{"compound": "hexagonal titanium diboride", "space_group": "P6/mmm", "system": "vacancy-mediated Be diffusion, substituting for Ti, as a complex with a vacant Ti site", "method": "PBEsol on r2SCAN geometries", "remark": "not checked against measurements; may not be converged with the cell's size", "solute–vacancy binding energy (positive = attractive) [eV]": -0.06}
{"compound": "Re adatom on Rh(100)", "method": "transition-state theory on r2SCAN+rVV10", "remark": "this method missed its lab check on barriers; the adatom is metastable, as it's lower once it enters or rearranges the surface; the program warned about an electronic state", "single-path hopping rate in the most favourable direction at 25 °C [s⁻¹]": 1.4e-15, "single-path hopping rate in the most favourable direction at 100 °C [s⁻¹]": 4.2e-10, "single-path hopping rate in the most favourable direction at 250 °C [s⁻¹]": 0.00078, "single-path hopping rate in the most favourable direction at 400 °C [s⁻¹]": 2.3}
{"compound": "bilayer AlTe (GaSe type), antiparallel, AbbA CbbC", "system": "stacking written from the bottom layer up, anion sites capitalized", "method": "DFT-LDA", "remark": "not checked against measurements", "VBM relative to the vacuum level above [eV]": -5.146, "CBM energy referenced to the top-surface vacuum level [eV]": -3.871}
{"compound": "rutile GeO2", "space_group": "P42/mnm", "system": "Pd on Ge's site, charge -1, spin 1/2, about C2h symmetry, nucleus: Pd with 6 O at 1.97 to 2.08 Å, part of the defect and with the most spin", "method": "DD-PBE0 on HSE06 geometries", "remark": "transition-metal guests' couplings missed their lab check; the orbital term is left out, and may be large", "b(¹⁰⁵Pd) [A∥ = a + 2b] [MHz]": -41.8}
{"compound": "cubic hafnium nitride", "space_group": "Fm-3m", "system": "Rh substituting for N (Rh_{N}), Δμ_i ≤ 0 and vacancy E_f ≥ 0 as the only bounds on the rich limits, no limits from other compounds", "method": "r2SCAN meta-GGA", "remark": "not checked against measurements", "Rh impurity formation energy in the Hf-rich limit, referenced to bulk Rh [eV]": 2.81, "Rh impurity formation energy in the N-rich limit, referenced to bulk Rh [eV]": 3.69}
{"compound": "H-terminated Si(110) (one H per surface Si atom)", "system": "ordered monolayer of the alkene C14H28 (Si-H* + R-CH=CH2 → Si-CH2CH2R*, R = dodecyl)", "method": "rev-vdW-DF2", "remark": "not checked against measurements; a small difference, which magnifies errors", "reaction energy per additional molecule as coverage goes from 3.19 to 4.79 nm⁻² (negative if favourable) [eV]": -2.3}
{"compound": "rutile titanium dioxide", "space_group": "P42/mnm", "system": "Os substituting for Ti (Os_{Ti}), charge +2, spin 1, about C2h symmetry, nucleus: Ti with 6 O at 1.92 to 2.01 Å, 3.6 Å from the atom with the most spin, mean of 2 alike", "method": "DD-PBE0 on HSE06 geometries", "remark": "hardly checked against measurements for such a metal", "isotropic hyperfine parameter a for ⁴⁷Ti [MHz]": -1.18, "axial component of the ⁴⁷Ti hyperfine tensor, (A∥ − a_iso)/2 [MHz]": -0.23}
{"compound": "H penetration into Ru(10-11)", "system": "most weakly bound H of a 15.1 atoms/nm² adlayer (10 per cell), others left on the surface, from its most stable surface site to the most stable site up to 2.15 Å deep, no tunneling", "method": "BEEF-vdW + harmonic transition-state theory on rescaled rev-vdW-DF2 geometries and vibrations", "remark": "not checked against measurements; the saddle leads to a state with another adatom moved", "decadic logarithm of the 200 °C rate coefficient in s⁻¹": -0.7, "decadic logarithm of the 300 °C rate coefficient in s⁻¹": 1.7, "decadic logarithm of the 400 °C rate coefficient in s⁻¹": 3.4}